Simulation summary

| Formula | Space group | System | Functional | Remark | Surface energy γ [J m-2] |
|---|---|---|---|---|---|
| grattarolaite (Fe3O3(PO4)) | - | (31-42)-oriented surface | DFT (r2SCAN) | may be polar | 1.19 |
| Al16 Ru7 Zr6 | Fm-3m | (111)-oriented surface | DFT (r2SCAN) | - | 1.95 |
| N2 Sc3 Sn1 | P63/mmc | (10-12)-oriented surface | r2SCAN+rVV10 | - | 1.71 |
| Ca1 Mg7 O12 Zn4 | P3m1 | (01-11)-oriented surface | DFT (r2SCAN) | - | 0.90 |
| Co1 Ta1 V1 | Amm2 | (101)-oriented surface | DFT (r2SCAN) | - | 3.05 |
| As3 Cu12 S16 V1 | R3c | (10-14)-oriented surface | DFT (r2SCAN) | may be polar | 0.47 |
| Au1 Ga2 Zr1 | P4/mmm | (111)-oriented surface | DFT (r2SCAN) | - | 1.36 |
| O4 Sn1 Ti1 | Cmmm | (010)-oriented surface | DFT (r2SCAN) | - | 1.32 |